Calculated properties

RPBE//rev-vdW-DF2 predicts that the reaction Ti(N(CH3)2)2* + H* → Ti(N(CH3)2)* + HN(CH3)2* on Al-terminated γ-TiAl(110) (remark: this method puts whole depositions too far uphill; may include the slab's own magnetism) has a ΔE$_r$ (each adsorbed species calculated separately) of 0.79 eV.
rev-vdW-DF2 gives the surface reaction Ta(NH)F* → TaF* + NH* on the N termination of ε-phase TaN(10$\bar{1}$1) (remark: this method puts whole depositions too far uphill) a ΔE$_r$ (each adsorbed species calculated separately) of 0.22 eV.
r²SCAN+rVV10 gives the reaction SiMe2Cl2 → SiC2H6* + Cl* + Cl* (in which further bonds part too; SiMe2Cl2 = dichlorodimethylsilane) on clean (0001) surface of ruthenium (lateral cell area: 1.01 nm²) (remark: not checked against measurements; other bonds change too) a reaction energy from the separated reactants to the adsorbed products, with the surface annealed of -3.39 eV.
rev-vdW-DF2 gives the breakup of the adsorbed iridium complex Ir(cyclo[CCHCHCHCH])(CO)$_2$ into surface-bound Ir(CO)$_2$ and cyclo[CCHCHCHCH] fragments on IrAl(110) terminated by aluminum and iridium (remark: this method puts whole depositions too far uphill) a ΔE$_r$ (each adsorbed species calculated separately) of 0.54 eV.
optB88-vdW//r²SCAN+rVV10 predicts that the reaction HfCl4 → HfCl4* (between the inhibitors) at a full inhibitor layer of (dimethylamino)trimethylsilane (bound by SiMe3(NMe2) → SiC5H14N* + ½ H2; 2.0 per nm²) on clean (110) surface of molybdenum (lateral cell area: 1.54 nm²) (remark: not checked against measurements; the inhibitors move aside, over an unknown barrier) has an energy change of reaction from isolated reactants to adsorbed products of -1.50 eV.
RPBE//rev-vdW-DF2 gives the reaction CH3* → CH2* + H* on Si-terminated NbSi2(10-12) (remark: not checked against measurements) a ΔE$_r$ (each adsorbed species calculated separately) of 0.25 eV.
rev-vdW-DF2 predicts that the reaction Si$_3$H$_8$* → SiH$_3$SiH$_2$* + SiH$_3$* on Ru/Si-terminated CsCl-type RuSi(110) (remark: not checked against measurements; an adsorbate has partly split; a bond is so stretched that an adsorbate may be little more than its pieces) has a ΔE$_r$ (each adsorbed species calculated separately) of -0.01 eV.
optB88-vdW//r²SCAN+rVV10 predicts that the reaction Mo(cht)(CO)3 → C10H7MoO3* + H* (by C-H scission; Mo(cht)(CO)3 = tricarbonyl(cycloheptatriene)molybdenum) at a full inhibitor layer of acetic acid (bound by AcOH → C2H3O2* + ½ H2; 7.4 per nm²), less one molecule per cell, on clean (110) surface of tungsten (lateral cell area: 1.48 nm²) (remark: not checked against measurements; a product has no bond to the surface, and might desorb) has an energy change of reaction from isolated reactants to adsorbed products of 0.09 eV.
RPBE//rev-vdW-DF2 gives the NH$_2$* + O* → NH* + OH* step on the (100) surface of CoSi with mixed Co/Si termination (remark: not checked against measurements) a ΔE$_r$ (each adsorbed species calculated separately) of 0.42 eV.
HSE06-D3(BJ)//r²SCAN+rVV10 predicts that the reaction O-H* + Ru(EtCp)2 → O-Ru(EtCp)* + EtCpH (Ru(EtCp)2 = bis(ethylcyclopentadienyl)ruthenium) at a full inhibitor layer of acetic acid (bound by AcOH + OH* → C2H3O2* + H2O; 3.4 per nm²), less one molecule per cell, on amorphous WO$_3$, OH coverage 4.1 nm⁻² (native WOx model) (lateral cell area: 1.46 nm²) (remark: not checked against measurements; one patch of a glass that a learned potential made) has an energy change of reaction from isolated reactants to adsorbed products of 0.33 eV.
optB88-vdW//rev-vdW-DF2 predicts that the reaction Ti(N(CH3)2)2CpN* → Ti(N(CH3)2)CpN* + N(CH3)2* on N/Ti-terminated TiN(100) (remark: this method puts whole depositions too far uphill) has a ΔE$_r$ (each adsorbed species calculated separately) of -0.51 eV.
rev-vdW-DF2 gives the reaction AlH(CH3)2Cl* → AlH(CH3)Cl* + CH3* on Al/Ni-terminated NiAl(110) (remark: this method puts whole depositions too far uphill) a ΔE$_r$ (each adsorbed species calculated separately) of -0.57 eV.